HSE run on O interstitial close to the Si(001)/SiO2 interface, 0.4 Å into the Si from interface 1, bonded to 2 Si at charge +2, bonded to 2 Si at charge -2 (remark: one site in one model; one charge is only metastable; includes a wider rearrangement of the stack; its rebonding leaves an atom further out short of a bond; this method missed its lab check) finished: transition level above valence band of Si (-1/-2) = 1.29 eV, transition level below conduction band of Si (-1/-2) = -0.16 eV, transition level above valence band of amorphous SiO2 (-1/-2) = 4.89 eV, transition level below conduction band of amorphous SiO2 (-1/-2) = 2.59 eV
TASK run on silicon monovacancy near the interface of HfSiO4 with the (001) face of silicon, 1.8 Å into the Si from interface 1, the upper (001) face of Si against HfSiO4, at a site bonded to 4 Si (remark: one site in one model; the defect moves or rebonds away from this site; includes a wider rearrangement of the stack; the same calculation in HSE06 missed its lab check) finished: transition level above valence band of Si (+1/0) = 0.53 eV
TASK run on near-interface Si DB (three Si back bonds) with extra S in HfO2/Si(001), 0.6 Å into the Si from interface 1, the upper (001) face of Si against HfO2 (remark: one site in one model; one charge is only metastable; a lower structure may be missing; the passivant also bonds to other atoms; the defect moves or rebonds away from this site; a nearby site is lower; a lower state of another sort isn't counted; its depth differs with its charge; the same calculation in HSE06 missed its lab check) finished: transition level above valence band of Si (0/-1) = 1.04 eV
TASK run on a Si vacancy near the interface of Si4O5N2 on Si(001), 3.4 Å into the Si from interface 1, at a site bonded to 4 Si (remark: one site in one model; a nearby site is lower; a lower state of another sort isn't counted; a broken-symmetry spin state; the same calculation in HSE06 missed its lab check) finished: transition level above valence band of Si (0/-1) = 0.54 eV
HISS run on interstitial H near the interface of Hf0.5Zr0.5O2/SiO2 on Si(001), 0.7 Å into the amorphous SiO2 from interface 2, the first interface of SiO2 with Hf0.5Zr0.5O2, bonded to 1 O at charge +1, bonded to 1 Hf at charge -1 (remark: one site in one model; one charge is only metastable; the H stays a proton, with its electrons on the stack's own atoms; the same calculation in HSE06 missed its lab check) finished: transition level above valence band of Si (+1/0) = 2.82 eV
HISS run on silicon monovacancy near the interface of Al2O3 with the (001) face of silicon, 8.6 Å into the Si from interface 2, the lower (001) face of Si against Al2O3, at a site bonded to 4 Si (remark: one site in one model; one charge is only metastable; a nearby site is lower; a lower state of another sort isn't counted; not converged with the cell's size; the same calculation in HSE06 missed its lab check) finished: transition level above valence band of Si (-2/-3) = 1.77 eV
TASK run on Pt on Si's site with added H near the interface of Si3N4 on Si(001), 3.9 Å into the Si from interface 1 (remark: one site in one model; not checked against measurements) finished: transition level above valence band of Si (+1/0) = 0.08 eV, transition level above valence band of Si (0/-1) = 0.41 eV
r²SCAN run on Si-site P complexed with H in the vicinity of the Si(001)–Si2N2O interface, 3.5 Å into the Si from interface 1 (remark: one site in one model; one charge is only metastable; includes a wider rearrangement of the stack; an unsure charge correction; the same calculation in HSE06 missed its lab check) finished: transition level above valence band of Si (+1/0) = 1.04 eV